{"formula": "tetragonal perovskite lead(II) titanate", "case": "interstitial Ti (Ti(i))", "xc": "r2SCAN with HSE06 band edges", "(4+/3+) level relative to the valence band maximum [eV]": 1.61, "(4+/3+) level's depth below the conduction band minimum [eV]": 1.45, "(+/0) level relative to the valence band maximum [eV]": 2.83, "(+/0) level's depth below the conduction band minimum [eV]": 0.23}
{"formula": "K2ZrSi3O9", "sg": "P63/m", "case": "N-on-O substitution (NO), 6h position, fractional coordinates 0.48, 0.39, 0.25", "xc": "r2SCAN with HSE06 band edges", "remark": "further charges may be stable", "PL FWHM (300 K, electron capture, initial charge 0) [eV]": 0.85}
{"formula": "AgxCu1−xGaO2 (x = 0.233)", "sg": "R-3m", "case": "disordered solid solution", "xc": "DFT (r2SCAN)", "enthalpy of formation [eV atom⁻¹]": -1.48}
{"formula": "low quartz (silicon(IV) oxide)", "case": "Ga–S complex (GaSi–SO)", "xc": "DFT (r2SCAN)", "remark": "Ga_Si–S_O(+3) has rearranged away from the named sites; Ga_Si–S_O(+3) may not be converged; S_O(+2) may not be converged; the host may rearrange around S_O(+2)", "complex binding energy (Ga(Si)[+] + S(O)[2+] ⇌ (Ga(Si)-S(O))[3+], energy cost of separating the pair) [eV]": 3.68}
{"formula": "chalcopyrite ZnSiAs2", "sg": "I-42d", "case": "As on Zn's site, in the growth that favours it most", "xc": "r2SCAN with HSE06 band edges", "formation energy at the VBM for charge state +3 [eV]": 1.16, "formation energy at the VBM for charge state +2 [eV]": 0.90, "formation energy at the VBM for charge state +1 [eV]": 1.08, "formation energy at the VBM for charge state 0 [eV]": 2.20, "formation energy at the VBM for charge state -1 [eV]": 3.49, "formation energy at the VBM for charge state -2 [eV]": 5.27}
{"formula": "Mg6RuO8", "sg": "Fm-3m", "xc": "DFT (r2SCAN)", "calculated E_g^dir [eV]": 0.44}
{"formula": "CaCu2F12", "sg": "P-4m2", "xc": "r2SCAN+rVV10", "monolayer thickness excluding van der Waals radii [Å]": 7.04, "monolayer strain on release from the crystal [%]": -7.3, "basal spacing of the crystal [Å]": 6.09, "min. interlayer contact length [Å]": 2.59}
{"formula": "CuAu-ordered GaAlN2", "sg": "P-4m2", "case": "neutral N vacancy, N-rich", "xc": "DFT (r2SCAN)", "energy of formation with atoms fixed at their unrelaxed positions [eV]": 5.35, "change in total magnetic moment [μ_B]": 1}
{"formula": "calcite-type indium(III) borate", "case": "Be-on-B substitution (BeB), optimal growth conditions for forming the defect", "xc": "r2SCAN with HSE06 band edges", "remark": "further charges may be stable", "formation energy at the VBM for charge state +1 [eV]": 2.66, "formation energy at the VBM for charge state 0 [eV]": 2.13, "formation energy at the VBM for charge state -1 [eV]": 3.76}
{"formula": "LaCuAl3", "sg": "I4mm", "case": "(101) surface, ending in half a plane of La over Al and Cu", "xc": "DFT (r2SCAN)", "WF [eV]": 3.12}
{"formula": "SrCrO4", "sg": "I41/a", "case": "Cl on O's site", "xc": "r2SCAN with HSE06 band edges", "remark": "further charges may be stable", "number of unpaired electrons in the +1 charge state": 0.00, "number of unpaired electrons in the 0 charge state": 1}
{"formula": "hexagonal Li2O2", "sg": "P63/mmc", "case": "(10-11) surface, ending in half a plane of Li over Li and O, from the bulk band edges", "xc": "DFT (r2SCAN)", "electron affinity (EA) [eV]": 0.76}
{"formula": "fluorite-type calcium difluoride", "case": "Ag(i) diffusion, +1 charge state", "xc": "hybrid DFT (HSE06)", "remark": "r2SCAN's barrier changed by -0.33 eV from the smaller supercell to the larger, so it may not be converged in the cell's size", "energy barrier for three-dimensional migration [eV]": 2.06}
{"formula": "CoInTiS3", "sg": "P21/m", "case": "(10-2) face, outermost layer S (out of TiS), subsurface Ti (out of TiS) and InS, from the bulk band edges", "xc": "hybrid DFT (HSE06)", "ionization potential [eV]": 5.51}
{"formula": "CaZnSbF", "sg": "P4/nmm", "case": "(101) face, outermost layer Sb, subsurface ZnF, from the bulk band edges", "xc": "DFT (r2SCAN)", "electron affinity (EA) [eV]": 3.88}
{"formula": "Zr5Ti7O24", "sg": "Pc", "case": "Nb-on-Ti substitution (NbTi), Wyckoff position 2a (0.35, 0.08, 0.75)", "xc": "r2SCAN with HSE06 band edges", "luminescence band width at 300 K for capture of a hole by the defect with charge 0 [eV]": 0.54}
{"formula": "germanium", "case": "W(i) diffusion, neutral", "xc": "hybrid DFT (HSE06)", "remark": "At the highest saddle the closed shell isn't the lowest electronic state; If the spin changes on the way, to 2 unpaired electrons, the barrier in r2SCAN in the smaller cell could be as low as 0.76 eV; If the spin changes on the way, to 4 unpaired electrons, the barrier in r2SCAN in the smaller cell could be as low as 0.84 eV", "energy barrier for three-dimensional migration [eV]": 1.38}
{"formula": "Cs3LiTi7O16", "sg": "P1", "case": "Ce-on-Li substitution (CeLi)", "xc": "r2SCAN with HSE06 band edges", "remark": "further charges may be stable", "luminescence band width at 300 K for capture of a hole by the defect with charge +2 [eV]": 0.59}
{"formula": "Fe2Co2Ge", "sg": "R-3m", "case": "(10-11) face, outermost layer a half layer of Ge, subsurface Fe", "xc": "DFT (r2SCAN)", "surface relaxation Δz of the outer Ge atoms (relative to the slab center, outward positive) [Å]": -0.07}
{"formula": "Ca3Sc2Si3O12", "sg": "Ia-3d", "case": "neutral Sc vacancy, Sc-rich", "xc": "DFT (r2SCAN)", "energy of formation with atoms fixed at their unrelaxed positions [eV]": 16.15, "change in total magnetic moment [μ_B]": 1}
{"formula": "yttrium orthoscandate", "sg": "Pnma", "case": "interstitial O (O(i))", "xc": "r2SCAN with HSE06 band edges", "number of unpaired electrons in the +1 charge state": 1, "number of unpaired electrons in the 0 charge state": 0.00, "number of unpaired electrons in the -2 charge state": 0.00}
{"formula": "Ca(NH2SO3)2·4H2O", "sg": "C2/c", "xc": "r2SCAN+rVV10", "enthalpy of formation [eV atom⁻¹]": -1.23}
{"formula": "dimagnesium silicate", "sg": "Fd-3m", "case": "(110) face, outermost layer a half layer of MgO2, subsurface MgSiO2", "xc": "DFT (r2SCAN)", "surface energy γ [J m-2]": 1.96}
{"formula": "low-pressure magnesium boronitride", "case": "neutral vacancy on the B sublattice (VB), B-rich conditions", "xc": "DFT (r2SCAN)", "energy of formation with atoms fixed at their unrelaxed positions [eV]": 8.14, "change in total magnetic moment [μ_B]": 1}